DFT results

HfPd3Si5 (Imm2, no. 44) was studied in r²SCAN, where its crystal density equals 6.964 g/cm³, its average distance from each atom to its closest neighbor equals 2.504 Å, its a-axis lattice constant equals 4.129 Å, its unit-cell edge length b equals 12.52 Å, its c lattice constant equals 5.890 Å and its ⟨d_NN⟩ (Hf site, 10-fold coordination) equals 2.809 Å.

ordered Sn0.875Si0.125 (P-4m2, no. 115) was studied in r²SCAN, where its crystal density equals 5.374 g/cm³, its average distance from each atom to its closest neighbor equals 2.765 Å, its a-axis lattice constant equals 4.539 Å, its c lattice constant equals 12.88 Å and its ⟨d_NN⟩ (Sn site, 4-fold coordination) equals 2.800 Å.

ordered CoSi0.5Ge0.5 (P21, no. 4) was studied in PBEsol, where its crystal density equals 8.084 g/cm³, its average distance from each atom to its closest neighbor equals 2.320 Å, its a-axis lattice constant equals 4.474 Å, its unit-cell edge length b equals 4.476 Å, its c lattice constant equals 4.485 Å and its conventional unit cell angle β equals 90.55 °.

Na2SnTe3 (Cmc21, no. 36) was studied in r²SCAN, where its crystal density equals 3.856 g/cm³, its average distance from each atom to its closest neighbor equals 2.867 Å, its a-axis lattice constant equals 15.46 Å, its unit-cell edge length b equals 8.969 Å, its c lattice constant equals 6.801 Å and its ⟨d_NN⟩ (Na site, 4-fold coordination) equals 3.185 Å.

IrNi2Sn (P4/mmm, no. 123) was studied in PBEsol, where its crystal density equals 13.17 g/cm³, its average distance from each atom to its closest neighbor equals 2.665 Å, its a-axis lattice constant equals 3.805 Å, its c lattice constant equals 3.731 Å and its ⟨d_NN⟩ (Ir site, 12-fold coordination) equals 2.673 Å.

Measurements on ZnI2 (I41/acd) find a density of 4.74 g/cm³ (298 K). zinc(II) iodide (ZnI2) (R-3m, no. 166) was studied in rVV10, where its crystal density equals 5.403 g/cm³, its average distance from each atom to its closest neighbor equals 2.890 Å, its a-axis lattice constant equals 4.106 Å, its c lattice constant equals 40.32 Å and its ⟨d_NN⟩ (Zn site, 6-fold coordination) equals 2.890 Å.

Within PBEsol, SrCuAs (P4/nmm, no. 129) is found to have a crystal density of 5.884 g/cm³, an average distance from each atom to its closest neighbor of 2.733 Å, an a-axis lattice constant of 4.291 Å, a c lattice constant of 6.932 Å and a ⟨d_NN⟩ (As site, 4-fold coordination) of 2.570 Å.

Within r²SCAN, GaCoF6 (R-3, no. 148) is found to have a crystal density of 4.355 g/cm³, an average distance from each atom to its closest neighbor of 1.899 Å, an a-axis lattice constant of 4.922 Å, a c lattice constant of 13.23 Å and a ⟨d_NN⟩ (Ga site, 6-fold coordination) of 1.897 Å.

Nb6Sn2As (P-62m) was studied in r²SCAN, where its crystal density equals 8.607 g/cm³, its average distance from each atom to its closest neighbor equals 2.700 Å, its a-axis lattice constant equals 7.511 Å, its c lattice constant equals 3.435 Å and its avg. 1NN shell distance (Nb site) equals 3.008 Å.

Within r2SCAN+rVV10, In2ZrCl6 (R-3, no. 148) is found to have a crystal density of 3.616 g/cm³, an average distance from each atom to its closest neighbor of 2.635 Å, an a-axis lattice constant of 7.084 Å, a c lattice constant of 16.91 Å and an avg. 1NN shell distance (Cl site) of 2.468 Å.

Within PBEsol, FeIn2SnO6 (R-3, no. 148) (collinear AFM, moments changing sign from one (10-10) plane to the next) is found to have a crystal density of 6.712 g/cm³ and an average distance from each atom to its closest neighbor of 2.083 Å.

K2PdS2 (Cmc21, no. 36) was studied in r²SCAN, where its crystal density equals 3.315 g/cm³, its average distance from each atom to its closest neighbor equals 2.700 Å, its a-axis lattice constant equals 3.625 Å, its unit-cell edge length b equals 11.58 Å, its c lattice constant equals 11.88 Å and its minimum nearest-neighbour distance for Pd equals 2.381 Å.

Within r²SCAN, Hf3TaP4 (P3m1, no. 156) is found to have a crystal density of 10.02 g/cm³, an average distance from each atom to its closest neighbor of 2.551 Å, an a-axis lattice constant of 3.645 Å, a c lattice constant of 12.10 Å and a ⟨d_NN⟩ (Ta site, 6-fold coordination) of 2.551 Å.

LiBaCoH6 (F-43m, no. 216) was studied in HSE06, where its crystal density equals 3.383 g/cm³, its average distance from each atom to its closest neighbor equals 1.790 Å, its a-axis lattice constant equals 7.434 Å and its ⟨d_NN⟩ (Li site, 12-fold coordination) equals 2.647 Å.

Measurements on SnO2 (phase not stated) find a density of 6950 kg/m³ (tetragonal). tin(IV) oxide (SnO2) (C2/m, no. 12) was studied in r²SCAN, where its crystal density equals 6.532 g/cm³, its average distance from each atom to its closest neighbor equals 2.056 Å, its a-axis lattice constant equals 14.88 Å, its unit-cell edge length b equals 3.197 Å, its c lattice constant equals 4.841 Å and its conventional unit cell angle β equals 93.26 °.

Within r²SCAN, Ba2ZnP2 (Cmc21) is found to have a crystal density of 4.436 g/cm³, an average distance from each atom to its closest neighbor of 2.735 Å, an a-axis lattice constant of 4.278 Å, a unit-cell edge length b of 18.05 Å, a c lattice constant of 7.796 Å and a ⟨d_NN⟩ (Zn site, 3-fold coordination) of 2.428 Å.

Within PBEsol, Sb4As2SeS2 (P1) (P1 order) is found to have a crystal density of 5.624 g/cm³, an average distance from each atom to its closest neighbor of 2.690 Å, an a-axis lattice constant of 6.996 Å, a unit-cell edge length b of 7.863 Å and a c lattice constant of 9.124 Å.

ordered Mg0.25Cd0.75O (P-4m2, no. 115) was studied in HSE06, where its crystal density equals 5.799 g/cm³, its average distance from each atom to its closest neighbor equals 2.126 Å, its a-axis lattice constant equals 3.493 Å, its c lattice constant equals 9.989 Å and its ⟨d_NN⟩ (O site, 4-fold coordination) equals 2.151 Å.

Within PBEsol, MnAg10 (C2/m, no. 12) is found to have a crystal density of 10.41 g/cm³, an average distance from each atom to its closest neighbor of 2.834 Å, an a-axis lattice constant of 14.60 Å, a unit-cell edge length b of 4.017 Å, a c lattice constant of 6.401 Å and a conventional unit cell angle β of 105.4 °.

Within r²SCAN, LaMnAl4 (Pmma) is found to have a crystal density of 4.442 g/cm³, an average distance from each atom to its closest neighbor of 2.601 Å, an a-axis lattice constant of 7.788 Å, a unit-cell edge length b of 4.116 Å, a c lattice constant of 7.038 Å and a ⟨d_NN⟩ (Mn site, 8-fold coordination) of 2.561 Å.

Within r²SCAN, In4NP2Sb (Pmm2, no. 25) is found to have a crystal density of 5.499 g/cm³, an average distance from each atom to its closest neighbor of 2.477 Å, an a-axis lattice constant of 4.132 Å, a unit-cell edge length b of 4.150 Å, a c lattice constant of 11.57 Å and an avg. 1NN shell distance (In site) of 2.505 Å.

Within r²SCAN, Sn4SiC3 (R3m, no. 160) is found to have a crystal density of 6.185 g/cm³, an average distance from each atom to its closest neighbor of 2.114 Å, an a-axis lattice constant of 3.113 Å, a c lattice constant of 51.72 Å and an avg. 1NN shell distance (Sn site) of 2.572 Å.

Within r²SCAN, PtAl4Ge (P4/mmm, no. 123) is found to have a crystal density of 5.843 g/cm³, an average distance from each atom to its closest neighbor of 2.554 Å, an a-axis lattice constant of 4.269 Å, a c lattice constant of 5.857 Å and a ⟨d_NN⟩ (Ge site, 8-fold coordination) of 2.643 Å.

GaAl4N2As3 (I-4m2) was studied in HSE06, where its crystal density equals 4.179 g/cm³, its average distance from each atom to its closest neighbor equals 2.212 Å, its a-axis lattice constant equals 3.692 Å, its c lattice constant equals 25.09 Å and its ⟨d_NN⟩ (N site, 4-fold coordination) equals 2.040 Å.